formula; case; method; remark; result
a-InGaZnO4 at a low density of 4.75 g/cm³; "Zn atom (bonded to 4 O; 3.20 Å from the defect) at an O vacancy holding one H (charge -1; as H on metal; the missing O was bonded to 1 In and 3 Zn; nearest metals Zn at 1.7 Å, In at 2.0 Å, Zn at 2.3 Å, Zn at 3.1 Å and Zn at 3.2 Å)"; LAK on r2SCAN geometries; "such values missed their lab check; a learned potential made the glass; it may ionize in a larger cell; metals trap two of the electrons, and in HSE06 such forms are almost never as stable as charge +1"; electric quadrupole interaction constant C_Q(⁶⁷Zn) 14.0 MHz
amorphous Ga-Zn oxide (Ga:Zn = 1:2); "Zn atom (bonded to 4 O; 3.67 Å from the defect) at interstitial H (charge +1; as a hydroxyl; nearest metals Zn at 2.5 Å, Zn at 2.5 Å, Zn at 2.5 Å, Zn at 2.9 Å and Ga at 2.9 Å)"; r²SCAN; "such values missed their lab check; a learned potential made the glass"; "electric quadrupole interaction constant C_Q(⁶⁷Zn) -23.6 MHz; asymmetry parameter of the nuclear quadrupole interaction 0.22"
amorphous GaZnO_x (Ga/Zn = 1/5); "Zn atom (bonded to 4 O; 3.83 Å from the defect) at interstitial H (charge -1; as H on metal; nearest metals Zn at 1.6 Å, Zn at 1.7 Å, Zn at 2.2 Å, Zn at 2.8 Å and Zn at 3.2 Å)"; HSE06 on r2SCAN geometries; "such values missed their lab check; a learned potential made the glass; usually not the lowest form at this charge; includes a lasting rearrangement of the glass; the sign means little, as η is near 1"; electric quadrupole interaction constant C_Q(⁶⁷Zn) 18.1 MHz
amorphous In-Ga-Zn oxide (In:Ga:Zn = 2:2:1); Zn atom (bonded to 4 O at 1.97 to 2.04 Å), defect-free, quenched sample 5; HSE06 on r2SCAN geometries; "such values missed their lab check; a learned potential made the glass"; electric quadrupole interaction constant C_Q(⁶⁷Zn) -11.4 MHz
amorphous In-Ga-Zn-O (In:Ga:Zn = 1:2:1); Zn atom (bonded to 4 O at 1.93 to 2.10 Å), defect-free, quenched sample 2; HSE06 on r2SCAN geometries; "such values missed their lab check; a learned potential made the glass; the sign means little, as η is near 1"; electric quadrupole interaction constant C_Q(⁶⁷Zn) 10.5 MHz
amorphous In-Ga-Zn oxide (In:Ga:Zn = 1:1:2); Zn atom (bonded to 4 O at 1.96 to 2.15 Å), defect-free, quenched sample 2; LAK on r2SCAN geometries; "such values missed their lab check; a learned potential made the glass"; electric quadrupole interaction constant C_Q(⁶⁷Zn) 19.2 MHz
amorphous InZnO_x (In/Zn = 1/3); "Zn atom (bonded to 4 O; 3.25 Å from the defect) at an O vacancy (charge 0; the missing O was bonded to 1 In and 3 Zn; nearest metals Zn at 1.6 Å, Zn at 1.8 Å, In at 1.9 Å, Zn at 3.1 Å and Zn at 3.2 Å)"; HSE06 on r2SCAN geometries; "such values missed their lab check; a learned potential made the glass; it may ionize in a larger cell"; electric quadrupole interaction constant C_Q(⁶⁷Zn) 15.6 MHz
amorphous In-Ga-Zn-O (In:Ga:Zn = 2:1:3); "Zn atom (bonded to 4 O; 3.90 Å from the defect) at an O vacancy holding one H (charge -1; as H on metal; the missing O was bonded to 2 In, 1 Ga and 1 Zn; nearest metals In at 2.1 Å, Zn at 2.1 Å, Ga at 2.1 Å, In at 2.2 Å and Zn at 3.3 Å)"; LAK on r2SCAN geometries; "such values missed their lab check; a learned potential made the glass; metals trap two of the electrons, and in HSE06 such forms are almost never as stable as charge +1; includes a lasting rearrangement of the glass"; electric quadrupole interaction constant C_Q(⁶⁷Zn) 27.9 MHz
amorphous In-Ga-Zn-O (In:Ga:Zn = 2:1:1); Zn atom (bonded to 4 O at 1.94 to 2.07 Å), defect-free, quenched sample 5; r²SCAN; "such values missed their lab check; a learned potential made the glass"; "electric quadrupole interaction constant C_Q(⁶⁷Zn) 18.4 MHz; asymmetry parameter of the nuclear quadrupole interaction 0.65"
amorphous InZnO_x (In/Zn = 2/1); Zn atom (bonded to 4 O at 1.93 to 2.09 Å), defect-free, quenched sample 1; LAK on r2SCAN geometries; "such values missed their lab check; a learned potential made the glass"; electric quadrupole interaction constant C_Q(⁶⁷Zn) -21.8 MHz
amorphous In-Ga-Zn-O (In:Ga:Zn = 1:1:4); "Zn atom (bonded to 4 O; 3.56 Å from the defect) at an O vacancy holding one H (charge -1; as H on metal; the missing O was bonded to 4 Zn; nearest metals Zn at 1.1 Å, Zn at 1.6 Å, Zn at 2.2 Å, Zn at 3.2 Å and Zn at 3.3 Å)"; LAK on r2SCAN geometries; "such values missed their lab check; a learned potential made the glass; metals trap two of the electrons, and in HSE06 such forms are almost never as stable as charge +1; includes a lasting rearrangement of the glass; the sign means little, as η is near 1"; electric quadrupole interaction constant C_Q(⁶⁷Zn) -13.4 MHz
amorphous In-Ga-Zn-O (In:Ga:Zn = 5:1:6); "Zn atom (bonded to 4 O; 2.91 Å from the defect) at interstitial H (charge -1; as H on metal; nearest metals In at 2.1 Å, In at 2.2 Å, In at 2.2 Å, In at 2.9 Å and Zn at 2.9 Å)"; r²SCAN; "such values missed their lab check; a learned potential made the glass; usually not the lowest form at this charge"; "electric quadrupole interaction constant C_Q(⁶⁷Zn) 13.6 MHz; asymmetry parameter of the nuclear quadrupole interaction 0.16"
amorphous In-Ga-Zn-O (In:Ga:Zn = 1:3:2); "Zn atom (bonded to 5 O; 3.23 Å from the defect) at interstitial H (charge -1; as H on metal; nearest metals Zn at 1.7 Å, In at 1.8 Å, Ga at 2.8 Å, In at 3.2 Å and Zn at 3.2 Å)"; LAK on r2SCAN geometries; "such values missed their lab check; a learned potential made the glass; the structure isn't a minimum in HSE06; usually not the lowest form at this charge"; electric quadrupole interaction constant C_Q(⁶⁷Zn) -16.4 MHz
amorphous InZnO_x (In/Zn = 1/2); Zn atom (bonded to 4 O at 1.96 to 2.03 Å), defect-free, quenched sample 2; LAK on r2SCAN geometries; "such values missed their lab check; a learned potential made the glass"; electric quadrupole interaction constant C_Q(⁶⁷Zn) -10.6 MHz
amorphous In-Ga-Zn-O (In:Ga:Zn = 1:3:6); "Zn atom (bonded to 4 O; to 5 O without the defect; 3.89 Å from the defect) at an O vacancy holding one H (charge -1; as H on metal; the missing O was bonded to 1 Ga and 3 Zn; nearest metals Ga at 1.8 Å, Zn at 1.9 Å, Zn at 2.2 Å, Zn at 2.6 Å and Zn at 3.3 Å)"; HSE06 on r2SCAN geometries; "such values missed their lab check; a learned potential made the glass; metals trap two of the electrons, and in HSE06 such forms are almost never as stable as charge +1"; electric quadrupole interaction constant C_Q(⁶⁷Zn) -17.5 MHz
amorphous In-Ga-Zn-O (In:Ga:Zn = 3:1:2); "Zn atom (bonded to 4 O; 3.25 Å from the defect) at an O vacancy holding one H (charge -1; as H on metal; the missing O was bonded to 2 In, 1 Ga and 1 Zn; nearest metals Ga at 1.9 Å, Zn at 1.9 Å, In at 2.1 Å, In at 2.3 Å and In at 3.7 Å)"; r²SCAN; "such values missed their lab check; a learned potential made the glass; metals trap two of the electrons, and in HSE06 such forms are almost never as stable as charge +1"; "electric quadrupole interaction constant C_Q(⁶⁷Zn) -20.1 MHz; asymmetry parameter of the nuclear quadrupole interaction 0.85"
amorphous In-Ga-Zn-O (In:Ga:Zn = 2:1:2); "Zn atom (bonded to 4 O; 3.71 Å from the defect) at an O vacancy holding two H (charge +2; as one H on metal and a hydroxyl; the missing O was bonded to 3 In and 1 Ga; nearest metals Ga at 1.8 Å, In at 2.3 Å, In at 2.5 Å, In at 2.5 Å and Ga at 3.6 Å)"; r²SCAN; "such values missed their lab check; a learned potential made the glass; the sign means little, as η is near 1"; "electric quadrupole interaction constant C_Q(⁶⁷Zn) -24.2 MHz; asymmetry parameter of the nuclear quadrupole interaction 0.95"
amorphous In-Ga-Zn-O (In:Ga:Zn = 4:2:3); "Zn atom (neighbours O at 1.99, 2.00, 2.04 and 2.06 Å; nearest metal Zn at 3.05 Å; 3.54 Å from the defect) at interstitial H (charge +1; as a hydroxyl; nearest metals Zn at 2.5 Å, In at 2.6 Å, Ga at 2.6 Å, In at 3.3 Å and Ga at 3.4 Å)"; LAK on r2SCAN geometries; "such values missed their lab check; a learned potential made the glass; includes a lasting rearrangement of the glass"; "electric quadrupole interaction constant C_Q(⁶⁷Zn) 36.6 MHz; asymmetry parameter of the nuclear quadrupole interaction 0.22"
amorphous In-Ga-Zn-O (In:Ga:Zn = 5:1:3); "Zn atom (bonded to 4 O; 2.76 Å from the defect) at interstitial H (charge -1; as H on metal; nearest metals In at 1.8 Å, Zn at 1.9 Å, In at 2.7 Å, Zn at 2.8 Å and Zn at 3.6 Å)"; HSE06 on r2SCAN geometries; "such values missed their lab check; a learned potential made the glass; usually not the lowest form at this charge; the sign means little, as η is near 1"; electric quadrupole interaction constant C_Q(⁶⁷Zn) -26.6 MHz
amorphous In-Zn oxide (In:Zn = 1:5); "Zn atom (bonded to 4 O; 3.91 Å from the defect) at an O vacancy holding one H (charge -1; as H on metal; the missing O was bonded to 3 In; nearest metals In at 2.1 Å, In at 2.1 Å, In at 2.3 Å, In at 3.5 Å and Zn at 3.5 Å)"; LAK on r2SCAN geometries; "such values missed their lab check; a learned potential made the glass; it may ionize in a larger cell; metals trap two of the electrons, and in HSE06 such forms are almost never as stable as charge +1"; electric quadrupole interaction constant C_Q(⁶⁷Zn) -18.4 MHz
amorphous GaZnO_x (Ga/Zn = 1/1); "Zn atom (bonded to 4 O; 2.42 Å from the defect) at an O vacancy holding one H (charge -1; as H on metal; the missing O was bonded to 1 Ga and 3 Zn; nearest metals Ga at 1.5 Å, Zn at 1.7 Å, Zn at 1.8 Å, Zn at 2.0 Å and Ga at 3.3 Å)"; LAK on r2SCAN geometries; "such values missed their lab check; a learned potential made the glass; metals trap two of the electrons, and in HSE06 such forms are almost never as stable as charge +1"; electric quadrupole interaction constant C_Q(⁶⁷Zn) 20.7 MHz